DFT results

Formula, Case, Functional, Remark, Result
"hydroxylated monoclinic HfO2(-111) surface (2.3 terminal OH/nm², 2.3 bridging OH/nm²)", "surface Hf atom (bonded to 6 O, and to Cl of the adsorbate; 1.6 Å below the adsorbate-free surface's top heavy atom; one of 2 alike) beside reacted SOCl2 (split into ClOS (on Hf and O) and Cl (on Hf)), adsorbate coverage of 0.76 per nm²", r2SCAN ΔSCF on r2SCAN+rVV10 geometries, "its lab check passed, but had no case like this; its calibration, in a metal, may not carry over; other products may be lower; less sure for a transition metal in a compound", "core-level Hf 4f7/2 binding energy (from the vacuum level of the adsorbate-free surface, calibrated to one measured line) 21.52 eV"
bare wurtzite ZnO(10-10), "Hf atom (in C6H18HfN3; bonded to 3 N, and to 2 O of the surface) of the adsorbed product of the step Hf(NMe2)4 → Hf(NMe2)3* + NMe2*, coverage 0.75 per nm²", r2SCAN ΔSCF on r2SCAN+rVV10 geometries, "its lab check passed, but had no case like this; its calibration, in a metal, may not carry over; the product may have lower forms; less sure for a transition metal in a compound", "core-level Hf 4f7/2 binding energy (from the vacuum level of the adsorbate-free surface, calibrated to one measured line) 21.22 eV"
"dehydrated a-SiO2 surface carrying free OH groups (1.4 per nm²) alongside strained, exposed Si atoms", "Hf atom (in F2Hf; bonded to 2 F, and to 3 O of the surface) of reacted HfF4 (split into F2Hf (on O) and 2 × F (on Si)), adsorbate coverage of 0.69 per nm²", HSE06 ΔSCF on r2SCAN+rVV10 geometries, "its lab check passed, but had no case like this; one small patch, and a learned potential made the glass; the surface is metastable, as it has a lower form; its calibration, in a metal, may not carry over; other products may be lower; less sure for a transition metal in a compound", "core-level Hf 4f7/2 binding energy (from the vacuum level of the adsorbate-free surface, calibrated to one measured line) 23.18 eV"
0.5 ML O(3-fold hollow)/Mo(110)-(2×1), "Hf atom (in C6H18HfN3; bonded to 3 N, and to 2 O of the surface) of reacted Hf(NMe2)4 (split into C6H18HfN3 (on Mo and O) and C2H6N (on Mo)), adsorbate coverage of 0.89 per nm²", r2SCAN ΔSCF on r2SCAN+rVV10 geometries, "its lab check passed, but had no case like this; its calibration, in a metal, may not carry over; other products may be lower; less sure for a transition metal in a compound", "core-level Hf 4f7/2 binding energy (from the Fermi level, calibrated to one measured line) 15.57 eV"
clean Ru(0001) surface, "Hf atom (in Cl3Hf; bonded to 3 Cl, and to 3 Ru of the surface) of the adsorbed product of the step HfCl4 → HfCl3* + Cl*, adsorbate coverage of 0.99 per nm²", PBEsol ΔSCF on r2SCAN+rVV10 geometries, "its lab check passed, but had no case like this; its calibration, in a metal, may not carry over; the product may have lower forms; less sure for a transition metal in a compound", "core-level Hf 4f7/2 binding energy (from the Fermi level, calibrated to one measured line) 15.41 eV"
(111) surface of iridium with 25% of its fcc hollows occupied by oxygen in a 2×2 superstructure, "Hf atom (bonded to 4 I, and to O and 2 Ir of the surface) of intact adsorbed HfI4, adsorbate coverage of 0.98 per nm²", PBEsol ΔSCF on r2SCAN+rVV10 geometries, "its lab check passed, but had no case like this; partly dissociated, with a bond stretched by over 18%; its calibration, in a metal, may not carry over; at best metastable, as a reacted form is lower; a bond of the surface opens; less sure for a transition metal in a compound", "core-level Hf 4f7/2 binding energy (from the Fermi level, calibrated to one measured line) 14.93 eV"
fluorine-passivated Si(111) surface with one F per outermost Si atom, "Hf atom (in Cl3Hf; bonded to 3 Cl, and to 2 F of the surface) of reacted HfCl4 (split into Cl3FHf (with F from the slab, on F) and Cl (on Si)), adsorbate coverage of 0.87 per nm²", PBEsol ΔSCF on r2SCAN+rVV10 geometries, "its lab check passed, but had no case like this; an idealized termination; its calibration, in a metal, may not carry over; other products may be lower; less sure for a transition metal in a compound", "core-level Hf 4f7/2 binding energy (from the vacuum level of the adsorbate-free surface, calibrated to one measured line) 23.22 eV"
NH2/NH-terminated β-Si3N4(0001) with 6.0 NH2 nm⁻² and 6.0 NH nm⁻², "Hf atom (in C6H18HfN3; bonded to 3 N, and to 2 N of the surface) of the adsorbed product of the step N-Hf(NEtMe)3* + NH3 → N-Hf(NH2)(NEtMe)2* + HNEtMe (earlier: Hf(NEtMe)4 binds at N-H and loses NEtMe as HNEtMe), adsorbate coverage of 0.67 per nm²", r2SCAN ΔSCF on r2SCAN+rVV10 geometries, "its lab check passed, but had no case like this; its calibration, in a metal, may not carry over; the product may have lower forms; less sure for a transition metal in a compound", "core-level Hf 4f7/2 binding energy (from the vacuum level of the adsorbate-free surface, calibrated to one measured line) 19.15 eV"